First-principles data

Calculations on In6PAs5 (space group P3m1) with DFT (PBEsol) yield a formation energy from the elements of -0.20 eV per atom.